Calculated properties

[DFT-HSE06] TiB₂O₅ (P2₁/c): computed band gap = 3.8 eV
[DFT-HSE06] YTa₇O₁₉ (yttrium tantalum oxide) (Pm): computed band gap = 3.9 eV